Simulation summary

Within DFT (r2SCAN), In2GaP3 [P3m1, no. 156] ((0001) in-plane biaxial strain of -0.75%) is found to have an energy difference ΔE with respect to the unstrained lattice of 1.373 meV per atom and a mean in-plane normal stress in the tension-positive convention of -1.189 GPa.

zinc-blende GaAs [F-43m] (+1.2% uniaxial strain along [111]) was studied in DFT (r2SCAN), where its energy difference ΔE with respect to the unstrained lattice equals 1.369 meV per atom and its longitudinal stress in uniaxial tension (+) or compression (−) equals 1.700 GPa.

Zn2SSe [P3m1, no. 156] (+2.25% uniaxial deformation along [0001]) was studied in DFT (LDA), where its energy difference ΔE with respect to the unstrained lattice equals 3.748 meV per atom and its longitudinal stress in uniaxial tension (+) or compression (−) equals 2.888 GPa.

InAl3As4 [P-43m, no. 215] (+0.8% uniaxial deformation along [001]) was studied in DFT (r2SCAN), where its energy difference ΔE with respect to the unstrained lattice equals 0.348 meV per atom and its longitudinal stress in uniaxial tension (+) or compression (−) equals 0.591 GPa.

Within CHGNet 0.3.0 (machine-learned potential), wurtzite cadmium telluride [P63mc, no. 186] (-0.5% uniaxial deformation along [0001]) is found to have an energy difference ΔE with respect to the unstrained lattice of 0.056 meV per atom and a longitudinal stress in uniaxial tension (+) or compression (−) of -0.085 GPa.

Within PET-OMAD-S (machine-learned potential), Ti3Ir2Pt [P4/mmm, no. 123] ((001) in-plane biaxial strain of +2.4%, no out-of-plane cell relaxation) is found to have an energy difference ΔE with respect to the unstrained lattice of 23.21 meV per atom and a mean in-plane normal stress in the tension-positive convention of 9.958 GPa.

Within GFN1-xTB (tight binding), Zr3SSe5 [P3m1] (+2% biaxial strain in the (0001) plane) (remark: doubtful: it relaxed to a cell whose proportions differ from the given one's by over 8%) is found to have an energy difference ΔE with respect to the unstrained lattice of 5.627 meV per atom and a mean in-plane normal stress in the tension-positive convention of 1.814 GPa.

B8 magnesium telluride (+4.5% shear deformation between [1-100] and [11-20]) was studied in BEEF-vdW, where its energy difference ΔE with respect to the unstrained lattice equals 3.493 meV per atom and its shear stress equals 0.919 GPa.

Within DFT (LDA), Al4PAs2Sb [R3m, no. 160] (+1% uniaxial deformation along [0001]) is found to have an energy difference ΔE with respect to the unstrained lattice of 0.929 meV per atom and a longitudinal stress in uniaxial tension (+) or compression (−) of 1.266 GPa.

Ta5Fe [P4/mmm, no. 123] ((100) in-plane biaxial strain of +1.2%) was studied in PET-OMat-S (machine-learned potential), where its energy difference ΔE with respect to the unstrained lattice equals 3.003 meV per atom and its mean in-plane normal stress in the tension-positive convention equals 2.325 GPa.

Within DFT-PBEsol, In7As2Sb5 [R3m, no. 160] (under uniaxial strain of +1.5% in the [11-20] direction, other dimensions fixed) is found to have an energy difference ΔE with respect to the unstrained lattice of 1.689 meV per atom and a longitudinal stress in uniaxial tension (+) or compression (−) of 1.082 GPa.

NbNiPt [C2/c, no. 15] ((001) in-plane biaxial strain of +3%) was studied in PET-MAD-S 1.6 (machine-learned potential), where its energy difference ΔE with respect to the unstrained lattice equals 31.59 meV per atom and its mean in-plane normal stress in the tension-positive convention equals 10.73 GPa.

α-silver gallium oxide (+3% shear deformation between [11-20] and [0001]) was studied in DFT (r2SCAN), where its energy difference ΔE with respect to the unstrained lattice equals 0.454 meV per atom and its shear stress equals 0.409 GPa.

Within DFT-PBEsol, Ba2CdB2O6 [C2/m, no. 12] (+2% uniaxial deformation along [010]) is found to have an energy difference ΔE with respect to the unstrained lattice of 2.600 meV per atom and a longitudinal stress in uniaxial tension (+) or compression (−) of 3.098 GPa.

Within DFT-PBEsol, Be4SO3 [Amm2, no. 38] ((001) in-plane biaxial strain of +1%) is found to have an energy difference ΔE with respect to the unstrained lattice of 1.763 meV per atom and a mean in-plane normal stress in the tension-positive convention of 3.154 GPa.

B1 lead selenide ((110) in-plane biaxial strain of +1.2%) was studied in DFT-PBEsol, where its energy difference ΔE with respect to the unstrained lattice equals 2.439 meV per atom and its mean in-plane normal stress in the tension-positive convention equals 1.156 GPa.